PbI2 [Pnnm, orthorhombic] | r²SCAN+rVV10 | bulk modulus: 21 GPa; vs experiment: PbI2 (CdI2 type, P-3m1): bulk modulus 15.44 GPa (298 K, adiabatic, Hill average from single-crystal constants, Brillouin scattering)
TaNb2Sn [P4/nmm] | r²SCAN+rVV10 | bulk modulus: 160 GPa
Na2Pt2CuAg [C2/m, monoclinic] | r2SCAN | bulk modulus: 94 GPa
Ba2NbO4 [I4/mmm, tetragonal] | r²SCAN+rVV10 | bulk modulus: 129 GPa
L10 PtZn [P4/mmm] | r2SCAN | bulk modulus: 198 GPa
Zr13Pd10Cu3Sn13 [P1, triclinic] | r2SCAN | bulk modulus: 125 GPa
Sr9Pb3Ir8O36 [R3, rhombohedral] | r2SCAN | bulk modulus: 33 GPa
Cd2Rh2O7 [Fd-3m, cubic] | r2SCAN | bulk modulus: 172 GPa
ZrPbB [R-3m, rhombohedral] | PBEsol | bulk modulus: 85 GPa
Cu24Ge7Te [Imm2, orthorhombic] | r2SCAN | bulk modulus: 135 GPa
TiV2O7 [Pa-3, cubic] | r²SCAN+U | bulk modulus: 68 GPa
Ac4O5S [P-3m1, trigonal] | r²SCAN+rVV10 | bulk modulus: 105 GPa
Hf2NbWC4 [P63/mmc] | r2SCAN | bulk modulus: 300 GPa
VP2O6 [C2/c] | r2SCAN | bulk modulus: 89 GPa
PtAg2 [Immm, orthorhombic] | r²SCAN+rVV10 | bulk modulus: 159 GPa
GdUO4 [I4_1/amd, tetragonal] | r2SCAN | bulk modulus: 205 GPa
Cs6CaGe8 [Pa-3, cubic] | r2SCAN | bulk modulus: 11 GPa
LaBiSbI3 [P3, trigonal] | r²SCAN+rVV10 | bulk modulus: 10 GPa
Ca2V2O7 [P4_12_12, tetragonal] | r2SCAN | bulk modulus: 87 GPa
Ta4Hg2GaC2 [P6_3/mmc, hexagonal] | r2SCAN | bulk modulus: 169 GPa
Mn3N [Cmmm] | r2SCAN | bulk modulus: 114 GPa
ScPd2Zn [I4/mmm, tetragonal] | r2SCAN | bulk modulus: 140 GPa
ZrBi3 [I4/mcm, tetragonal] | r²SCAN+D4 | bulk modulus: 61 GPa
ordered Ta0.5Nb0.5Re [Fm-3m, cubic] | r2SCAN | bulk modulus: 289 GPa